Computed values

When Pb_i^{×} in PbCd5S2Se4 (space group Cm) (36-atom supercell, elemental reference states) is calculated with SG4 (remark: doubtful: it includes the strain energy of another functional's geometry), the formation energy is 1.45 eV.

When Ti_Mo^{×} (next to 3 Co, 10 Mo and 1 Ti) in TiMo6Co (space group C2/m) (24-atom supercell, elemental reference states) is calculated with hybrid DFT (HSE06) (remark: doubtful: it includes the strain energy of another functional's geometry), the formation energy is -0.71 eV.

We ran HSE06+D3(BJ) on S_Pt^{×} (site 2 of 2) in HfSnPt2S8 (space group P1) (24-atom supercell, elemental reference states) (remark: doubtful: it includes the strain energy of another functional's geometry) and found that its formation energy is 3.11 eV.

When V_Zr^{×} in ZrNbB2 (space group Amm2) (28-atom supercell, elemental reference states) is calculated with MACE-MPA-0 (machine-learned potential), the formation energy is 4.22 eV.

When V_Ba^{×} (12-fold site) in Ba3Sc2O7 (space group I4/mmm) (24-atom supercell, elemental reference states) is calculated with SCAN+rVV10 (remark: doubtful: it includes the strain energy of another functional's geometry), the formation energy is 10.67 eV.

When a neutral S vacancy (site 6 of 7) in Hf3TiS7Se (space group Cm) (36-atom cell, from the pure elements) is calculated with SevenNet-l3i5 (machine-learned potential) (remark: doubtful: it includes the strain energy of another functional's geometry), the formation energy is 2.36 eV.

When V_N^{×} (next to 4 Hf and 2 Sc) in Sc3Hf5N8 (space group R-3m) (32-atom supercell, elemental reference states) is calculated with hybrid DFT (HSE06) (remark: doubtful: it includes the strain energy of another functional's geometry), the formation energy is 3.66 eV.

We ran vdW-DF-C09 on V_Ti^{×} in ZrTi2TaGe2 (space group P4mm) (24-atom supercell, elemental reference states) (remark: doubtful: it includes the strain energy of another functional's geometry) and found that its formation energy is 2.09 eV.

We ran r2SCAN+SOC on Hf_Ti^{×} (site 2 of 2) in HfTi3Mo4C8 (space group P2/m) (32-atom supercell, elemental reference states) (remark: doubtful: it includes the strain energy of another functional's geometry) and found that its formation energy is 0.16 eV.

When V_Ti^{×} (7-fold site) in Ti5Te8 (space group C2/m) (26-atom host supercell, Te-rich regime) is calculated with MACE-MPA-0 (machine-learned potential), the formation energy is 0.18 eV.

We ran PET-OMAD-S (machine-learned potential) on a neutral Ba-on-Ca antisite (next to 4 Ba, 6 Ca and 2 Sr) in Ba3Sr3Ca8 (space group P-1) (28-atom cell, from the pure elements) and found that its formation energy is 0.05 eV.

We ran PET-OMat-S (machine-learned potential) on Ag_In^{×} in AgInBi (space group F-43m) (24-atom supercell, elemental reference states) and found that its formation energy is 0.33 eV.